When the v_Al-N_O associate in α-Al2O3 in No. 167 (charge +4, C1 symmetry, local vibrational mode: the 3rd highest of 3, mainly a stretch of O-N) is calculated with r²SCAN, the share of the mode's kinetic energy (on an O 1.33 Å from the defect's N) is 0.35, the share of the mode's kinetic energy (on an O 1.20 Å from the defect's N) is 0.22, the share of the mode's kinetic energy (on an O 1.28 Å from the defect's N) is 0.22 and the share of the mode's kinetic energy (on the defect's N) is 0.15.
We ran r²SCAN on interstitial N next to interstitial O in 4H-SiC in P63mc (4H polytype, charge -1, Cs symmetry, local vibrational mode: the 2nd highest of 5) and found that its share of the mode's kinetic energy (on the defect's N) is 0.46, its share of the mode's kinetic energy (on a C 1.42 Å from the defect's N) is 0.34, its share of the mode's kinetic energy (on the defect's O) is 0.08, its share of the mode's kinetic energy (on a Si 1.69 Å from the defect's N) is 0.05 and its angle of the motion from the c axis (for the defect's N) is 24 degrees.
We ran r²SCAN on the H_i-v_Si associate in low quartz (SiO2) (charge +1, C1 symmetry, local vibrational mode: the 3rd highest of 3 found about its light atoms, in a phonon gap) (remark: further local modes may be missing; may depend on the cell's size and k-points) and found that its share of the mode's kinetic energy (on an O 0.96 Å from the defect's H) is 0.43, its share of the mode's kinetic energy (on a nearby Si) is 0.39 and its share of the mode's kinetic energy (on the defect's H) is 0.10.
We ran r²SCAN on interstitial H next to interstitial O in diamond cubic Si in Fd-3m (charge +1, Cs symmetry, local vibrational mode: the 2nd highest of 4, shared by the defect's O and H) and found that its share of the mode's kinetic energy (on the defect's H) is 0.69, its share of the mode's kinetic energy (on the defect's O) is 0.25, its share of the mode's kinetic energy (on a Si 1.58 Å from the defect's H) is 0.03, its share of the mode's kinetic energy (on a Si 1.66 Å from the defect's O) is 0.02 and its angle of the motion from a ⟨111⟩ direction (for the defect's H) is 24 degrees.
We ran r²SCAN on F on N's site next to interstitial H in wurtzite GaN in P63mc (charge +1, C1 symmetry, local vibrational mode: the 2nd highest of 4) and found that its share of the mode's kinetic energy (on the defect's H) is 0.93, its share of the mode's kinetic energy (on the defect's F) is 0.05 and its angle of the motion from the c axis (for the defect's H) is 57 degrees.
When the Si_Al-O_As associate in cubic AlAs (charge +1, C3v symmetry, local vibrational mode: the 5th highest of 5, 2-fold degenerate, in a phonon gap) is calculated with r²SCAN, the share of the mode's kinetic energy (on an Al 1.92 Å from the defect's O, the highest in share of 3 such) is 0.15, the share of the mode's kinetic energy (on an Al 1.92 Å from the defect's O, the 2nd highest in share of 3 such) is 0.14, the share of the mode's kinetic energy (on an Al 1.92 Å from the defect's O, the 3rd highest in share of 3 such) is 0.14, the share of the mode's kinetic energy (on the defect's O) is 0.12, the share of the mode's kinetic energy (on a nearby As, the highest in share of 5 such) is 0.05 and the share of the mode's kinetic energy (on a nearby As, the 2nd highest in share of 5 such) is 0.05.
We ran r²SCAN on the v_O-Si_Ga associate in InGaZnO4 in No. 10 (Ga and Zn ordered in rows, charge +1, C1 but nearly Cs symmetry, local vibrational mode: the highest of 4, mainly a stretch of O-Si) and found that its share of the mode's kinetic energy (on an O 1.63 Å from the defect's Si) is 0.51, its share of the mode's kinetic energy (on the defect's Si) is 0.41 and its share of the mode's kinetic energy (on an O 1.64 Å from the defect's Si) is 0.04.
We ran r²SCAN on interstitial C in β-Si3N4 in P63/m (charge +3, Cs symmetry, local vibrational mode: the highest of 3) and found that its share of the mode's kinetic energy (on the defect's C) is 0.65, its share of the mode's kinetic energy (on an N 1.44 Å from the defect's C, the higher in share of 2 such) is 0.12, its share of the mode's kinetic energy (on an N 1.44 Å from the defect's C, the lower in share of 2 such) is 0.10, its share of the mode's kinetic energy (on an N 1.42 Å from the defect's C) is 0.04 and its angle of the motion from the c axis (for the defect's C) is 4 degrees.